Simulation summary

SbTeSe (C2/m, no. 12) by HSE06 + spin-orbit coupling → thermoelectric power of the undoped crystal along its least conducting principal axis at 300 K 133 μV K⁻¹, thermoelectric power of the undoped crystal along its least conducting principal axis at 600 K 252 μV K⁻¹, thermoelectric power of the undoped crystal along its least conducting principal axis at 900 K 194 μV K⁻¹
In2Te3 (I41md, no. 109) by r2SCAN + spin-orbit coupling → undoped thermopower at 900 K with ∇T along a -11 μV K⁻¹, intrinsic c-axis thermopower at 900 K -392 μV K⁻¹
TbAs (Fm-3m, no. 225) by HSE06 → intrinsic Seebeck coefficient at 300 K -6 μV K⁻¹, intrinsic Seebeck coefficient at 600 K -10 μV K⁻¹, intrinsic Seebeck coefficient at 900 K -13 μV K⁻¹
TlBiTe2 (R-3m, no. 166) by r2SCAN + spin-orbit coupling (remark: The undoped crystal's own electrons and holes change the coefficient by 10 μV/K or more up to 10¹⁹ per cm³ at 300 K, up to 10¹⁹ at 600 K and up to 10²⁰ at 900 K, and the second set's often at heavier doping and lower temperature too. Those values, of which some even have their sign reversed, hang on the gap, and on giving electrons and holes the same relaxation time. r2SCAN usually makes a gap too narrow. HSE06 gives these bands a gap of 0.05 eV) → undoped thermopower at 300 K with ∇T along a 30 μV K⁻¹, undoped thermopower at 600 K with ∇T along a 8 μV K⁻¹, undoped thermopower at 900 K with ∇T along a -1 μV K⁻¹, intrinsic c-axis thermopower at 300 K 14 μV K⁻¹, intrinsic c-axis thermopower at 600 K -21 μV K⁻¹, intrinsic c-axis thermopower at 900 K -20 μV K⁻¹